Simulation summary

At the rVV10 level, a 2D sheet of Ca₂MnI₆ (P-31m) (1-layer-thick film) shows a largest spin moment on one atom of 4.540 μB. According to PET-MAD-S 1.6 (machine-learned potential), Ba₂SrS₃ (P-3m1) has a bulk modulus of 47 GPa. According to PET-OMat-S (machine-learned potential), a neutral Cs interstitial in CsMg4SbBi2 (P4/mmm) (32-atom cell, from the pure elements) has a defect formation energy of 2.6 eV. At the HSE06 hybrid DFT level, BaIr₄In₆(001) surface (I-42m) (slab thickness = 9.9 Å) shows a work function of 3.9 eV.